Simulation summary

When interstitial H in a non-crystalline In-Ga-Zn mixed oxide (In:Ga:Zn = 2:1:3 by moles of metal) (Δμ = 0 relative to ½H₂, E_F = CBM, sample 1 with 162 atoms) is calculated with HSE06 (relaxed in HSE06) (remark: a learned potential made the glass; the activation energy is too high, to judge by measurements), the E_f + E_m (lowest formation energy, long-range migration barrier), q = +1 is -0.01 eV.
When an interstitial H atom in amorphous InGaSnZnO of composition In:Ga:Sn:Zn = 2:1:1:2 (averaged over samples, Fermi level at E_C, chemical potential from ½H₂) is calculated with HISS (remark: a learned potential made the glass; the activation energy is too high, to judge by measurements on In-Ga-Zn oxides), the E_f + E_m (lowest formation energy, long-range migration barrier), q = +1 is 0.56 eV.
We ran HSE on H at an interstitial site in amorphous In-Zn oxide (In:Zn = 2:1 at. ratio) (Δμ = 0 relative to ½H₂, E_F = CBM, sample 1 with 168 atoms) (remark: a learned potential made the glass; the activation energy is too high, to judge by measurements) and found that its E_f + E_m (lowest formation energy, long-range migration barrier), q = +1 is -0.16 eV.